Simulation summary

BaCuF₄ [I4/mcm] | r2SCAN shifted to the HSE06 gap | n_⊥c (λ = 589 nm) 1.49 | refractive index along the c axis at 589 nm 1.50